First-principles data

| Formula | Space group | Case | Functional | Remark | Result |
|---|---|---|---|---|---|
| α-cristobalite SiO2(101) with 4.9 single silanols per nm² | - | reaction O-Al(iBu)2* + H2O → O-Al(iBu)(OH)* + isobutane (co-reactant's ligand exchange; following O-H* + Al(iBu)3 → O-Al(iBu)2* + isobutane; the grafted Al is bonded to one O and one OH of the surface), 1.63 nm² cell | HSE06-D3(BJ)//r²SCAN+rVV10 with a CCSD(T) cluster correction | not checked against measurements | reaction energy after byproduct desorption, relative to the separated reactants -1.01 eV; reaction energy from isolated reactants to adsorbed products (before desorption) -1.36 eV; energy cost of releasing the product molecule from the surface into the gas phase 0.35 eV |
| As2Se3 | C2/m | niobium at the arsenic position, 4i Wyckoff site, 6 Se neighbours, mean distance 2.68 Å | HSE06 | a charge may not be stable; this method missed its lab check on levels | PL FWHM (300 K, hole capture, initial charge +1) 0.29 eV |
| Ga2O3 in the amorphous phase | - | Ga atom (bonded to 5 O; 2.87 Å from the defect) at interstitial H (charge -1; as H on metal; nearest metals Ga at 1.6 Å, Ga at 2.0 Å, Ga at 2.7 Å, Ga at 2.9 Å and Ga at 2.9 Å) | r2SCAN | not checked against measurements; a learned potential made the glass; usually not the lowest form at this charge; without the cell's charged background, about 0.2 eV higher per unit of positive charge; with the core hole its sign may differ | initial-state gallium 1s core-electron binding energy minus its mean value in the film without defects -0.12 eV; Ga 1s BE shift (initial state only, same atom, defective minus pristine) -0.09 eV |
| gaseous Cr(C6H6)(CO)3 | - | name: (benzene)tricarbonylchromium | binary-encounter-Bethe (BEB) theory on Hartree-Fock orbitals with an ωB97M-V threshold | not checked against measurements; its ionization threshold is unsure | total electron ionization cross section at 8 eV 0.248 Å²; total electron ionization cross section at 10 eV 0.855 Å²; total electron ionization cross section at 12 eV 1.63 Å²; total electron ionization cross section at 15 eV 3.11 Å²; total electron ionization cross section at 20 eV 6.89 Å²; total electron ionization cross section at 30 eV 14.1 Å² |